1. Sc3Au2CuZn3(10-10) in P-62m, 12.2 Å film: PBEsol surface formation energy 1.66 J m-2
2. HfN(10-10) in P6_3/mmc, 10.8 Å film: vdW-DF-cx (remark: doubtful: it includes the strain energy of another functional's geometry) surface formation energy 2.67 J m-2
3. LaRhIn2(001) in Cmcm, 11.9 Å film: PBEsol surface formation energy 1.24 J m-2
4. RhNi3Al4(110) in P4/mmm, 4.1 Å film: HSE06 (remark: doubtful: it includes the strain energy of another functional's geometry) surface formation energy 1.89 J m-2
5. Cs2MoO2S2(001) in C2/c, 4.4 Å film: HSE06 surface formation energy 0.10 J m-2
6. Mn2ZnC(11-20) in R-3m, 5.6 Å film: HSE06 (remark: doubtful: it includes the strain energy of another functional's geometry) surface formation energy 1.92 J m-2
7. CsKPdH2(110) in I4mm, 9.0 Å film: LDA surface formation energy 0.26 J m-2
8. ordered Sn0.2Ge0.8Te(010) in Cm, 6.3 Å film: PET-OMat-S (machine-learned potential) surface formation energy 0.35 J m-2